Calculated properties

natisite-type lithium vanadyl silicate, element: V by PBEsol+U+V (U and V by linear response) → largest magnetic moment on any atom calculated with PBEsol+U+V 0.71 μ_B
AuBiSb (#5) by r2SCAN+rVV10 → elastic shear modulus 16 GPa, E 45 GPa
Ba₄Bi₃ (#220) by r2SCAN+rVV10 → theoretical density 6.57 g/cm^3, ΔE vs. competing phases 22 meV per atom, cohesion energy 3.53 eV atom⁻¹, DOS(E_F) 1.05 per eV per atom
(103) Sc₂SnO₂ surface (#139) by r2SCAN → E_surf 0.8 J/m^2